When a neutral zirconium interstitial (Zrᵢ) in Zr₄GaSnN₂ (space group P-6m2) (32-atom cell) is calculated with HSE12s, the density of states within about 0.4 eV of the Fermi level is 0.395 states/eV per atom.

When a neutral Ba vacancy in BaYPt2P2 (space group P-3m1) (24-atom cell) is calculated with HISS+SOC, the density of states within about 0.4 eV of the Fermi level is 0.395 states/eV per atom.